Computed values

transition-state theory on HSE06-D3(BJ)//r²SCAN+rVV10 predicts that the reaction N-SiH(NMe2)2* + H → N-SiH(NMe2)(NMeCH2)* + H2 (hydrogen abstraction by a radical; following N-H* + SiH(NMe2)3 → N-SiH(NMe2)2* + HNMe2; the grafted Si is bonded to one NH of the surface) on β-Si$_3$N$_4$(0001) with 6.0 surface NH$_2$ and 6.0 surface NH species per square nanometre (surface cell area 1.50 nm²) (remark: not checked against measurements) has a log10 r (r in s⁻¹ per free site), from the gas phase at 1 Torr and 100 °C of 5.4, a log10 r (r in s⁻¹ per free site), from the gas phase at 1 Torr and 200 °C of 5.4, a log10 r (r in s⁻¹ per free site), from the gas phase at 1 Torr and 300 °C of 5.4 and a log10 r (r in s⁻¹ per free site), from the gas phase at 1 Torr and 400 °C of 5.4.
r2SCAN predicts that V_Pd-V_Si divacancy in palladium monosilicide (Pnma) (remark: not checked against measurements; a lower path may exist) has a ΔV$_m$ along a of -3.7 Å3, an effective attempt frequency ν* from the Vineyard formula, a direction of 150 THz and an imaginary mode frequency at the transition state (absolute value), hop along a of 2.2 THz.
r²SCAN + T-matrix and Boltzmann transport predicts that interstitial oxygen (O$_\text{i}$) in wurtzite gallium nitride (direction-averaged, defect charge -2, carrier-phonon scattering not included) (remark: this method missed its lab check on dopants that give free carriers; the defect's scattering is probably a little low) has a critical defect density n$_c$ for a 10% loss of lattice thermal conductivity (LTC) at 300 K of 4.7e+18 cm⁻³ and a critical defect density n$_c$ for a 50% loss of lattice thermal conductivity (LTC) at 300 K of 5.9e+19 cm⁻³.
B2GP-PLYP-D3(BJ)//ωB97X-D3(BJ) predicts that the gas-phase dissociative electron attachment e⁻ + BMeBr → BBr⁻ + CH3 (remark: not checked against measurements) has a thermochemical threshold at 0 K of 2.70 eV.
r²SCAN-D4//PBE0-D3(BJ) predicts that the gas-phase reaction Al(CH3CH2CH2CH2)(CH3)2 → Al(C2H5)(CH3)2 + C2H4 (remark: the same calculation in ωB97M-V missed its lab check on main-group barriers) has an enthalpy of activation at 298 K for a single step of 142.0 kJ mol⁻¹.
r²SCAN+rVV10//rev-vdW-DF2 predicts that CHCCHCCH* dissociation to CHCCHCC* + H* on the CoAl(110) surface exposing both Al and Co (remark: not checked against measurements; the slab's lower magnetic state isn't used) has a Δ$_r$E for separately adsorbed species of -0.09 eV.
PBEsol ΔSCF on r²SCAN+rVV10 geometries predicts that a surface Al atom (bonded to 6 Ru and 4 Al, and to N of the adsorbate; level with the adsorbate-free surface's top heavy atom) beside intact adsorbed pyrrole on clean RuAl(110) slab (at a coverage of 1.00/nm²) (remark: its lab check passed, but had no case like this) has a ΔE$_B$(Al 2p3/2) relative to the substrate line of 0.61 eV.
HISS gives interstitial H near the SiO$_2$/GaN interfaces on both polar faces (5.0 Å into GaN, measured from its Ga-face (0001) junction with SiO$_2$ (interface 1), N coordination 1 at defect charge +1, Ga coordination 3 at defect charge -1) (remark: one site in one model; the same calculation in HSE06 missed its lab check) a trap energy E$_T$ − E$_V$ for the +1/-1 transition, with respect to the GaN valence band of 3.32 eV.
r2SCAN gives wz-Al$_{0.67}$Sc$_{0.33}$N with a cation-site Ga concentration of 25% (σ = 0, monodomain, single SQS configuration, Al$_{20}$Sc$_{16}$Ga$_{12}$N$_{48}$) (remark: not checked against measurements) a 33 component of the piezoelectric stress tensor e of 2.10 C/m2, a 31 component of the piezoelectric stress tensor e of -0.64 C/m2, a 15 component of the piezoelectric stress tensor e of -0.24 C/m2 and an effective e$_{31}$ of a clamped film of -1.84 C/m2.
harmonic transition-state theory on rev-vdW-DF2 predicts that the reaction WBr5* → WBr4* + Br* on Si-terminated tetragonal WSi2(112) (remark: this method missed its lab check on barriers; the surface itself rearranges; the barrier may be too low, as DFT didn't follow the whole path) has a log10 of the reverse rate constant in s⁻¹ at 300 °C, per site at unit coverages of 5.3.
ωB97M-V//ωB97X-D3(BJ) gives GaCl⁻ formation through loss of neutral AsH$_3$ in DEA to gaseous GaCl(AsH$_3$) (remark: not checked against measurements) a thermochemical threshold at 0 K of -0.07 eV.
r2SCAN predicts that carbon-site lanthanum (LaC) in 4H-silicon carbide (P6$_3$mc) (site 2b, first coordination shell 4 × Si, average site–Si distance 1.88 Å) (remark: this charge state isn't settled) has a lanthanum Bader net charge at a total defect charge of +5 of 1.56 e, a lanthanum Bader net charge at a total defect charge of +3 of 1.21 e, a lanthanum Bader net charge at a total defect charge of +2 of 1.34 e and a lanthanum Bader net charge at a total defect charge of +1 of 1.32 e.
r²SCAN + a Boltzmann size-effect model predicts that FeB-type titanium monoboride ((111)-oriented single crystal, current in the (111) plane at 90° to [01$\bar{1}$], completely diffuse boundary scattering at the surfaces) (remark: not checked against measurements; its bulk resistivity comes from a calculation that missed its lab check) has a resistivity of a 5 nm wide square wire at 295 K of 62.0 μΩ cm, a resistivity of a 10 nm wide square wire at 295 K of 42.3 μΩ cm and a resistivity of a 20 nm wide square wire at 295 K of 32.6 μΩ cm.
PBEsol on rescaled r²SCAN geometries gives a self-supporting film (orientation (111), thickness 1.98 nm) of titanium disilicide (Fddd) ([1$\bar{1}$0] transport at 300 K, thickness of 32 atomic layers, both outermost layers Si, each 0.28 Å from the subsurface Si layer as cut, lattice parameters ordered a < b < c) (remark: not checked against measurements; partly reconstructed from the ideal cut) a conductance per unit width in the ballistic limit of 11.2 G₀/nm, a Sharvin conductance per unit cross section G$_{Sh}$/A of 0.440 ×10¹⁵ S/m², a bulk-normalized ballistic conductance per area of 0.705 and a σ/σ$_{bulk}$ in the constant relaxation time approximation with τ = τ$_{bulk}$ of 0.374.
ωB97X-V gives the transition state of the gas-phase reaction MoOCl4 + Si(OH)2(OSiH3)2 → Mo(OSi(OH)(OSiH3)2)(OH)Cl4 (singlet path; second reactant: a molecular model of a geminal silanol; surface modeled: silica) a modulus of the imaginary frequency ω‡ of 1177 cm^-1 and a Hirshfeld charge of the first reactant fragment of 0.08 e.
optB88-vdW//r²SCAN+rVV10 gives the reaction O-H* + hexyne → O-(hexyne·H)* (hexyne = 3-hexyne) on W native oxide, modeled as a-WO$_3$ with 4.1 OH/nm² (1.46 nm² surface unit cell) (remark: r2SCAN+rVV10 missed its lab check on barriers; one patch of a glass that a learned potential made) a barrier height measured from the adsorbed state of 1.00 eV and a TS energy relative to separated reactants of -0.04 eV.